PBE run on IrO2 (P42/mnm), (001) surface, 4.7 Å film (remark: doubtful: it includes the strain energy of another functional's geometry) finished: surface energy per unit area = 2.6 J/m2
LDA run on chalcopyrite AgGaSe2 (I-42d), (110) surface, 6.3 Å film finished: surface energy per unit area = 0.4 J/m2
r2SCAN run on CoNiGeSi (Pmc2_1), (010) face, t_film = 5.8 Å (remark: doubtful: it includes the strain energy of another functional's geometry) finished: surface energy per unit area = 2.3 J/m2
PBE run on titanium monosilicide (Cmmm), (010) face, t_film = 8.2 Å (remark: doubtful: it includes the strain energy of another functional's geometry) finished: surface energy per unit area = 1.2 J/m2
PET-OMAD-S (machine-learned potential) run on SrSnO2 (P2_1/m), (010) face, t_film = 6.6 Å finished: surface energy per unit area = 0.5 J/m2
PBEsol run on calcium fluoride (Pnma), (001) face, t_film = 13.9 Å finished: surface energy per unit area = 0.5 J/m2; vs measured: CaF2 (phase not stated): surface energy 0.45 J/m² (78 K)
PET-MAD-S 1.6 (machine-learned potential) run on TiTaGe2Si2 (C2), (100) surface, 4.2 Å film finished: surface energy per unit area = 1.5 J/m2
PBEsol run on TiAl3-type Pd3In (I4/mmm), (100) surface, 8.2 Å film finished: surface energy per unit area = 1.6 J/m2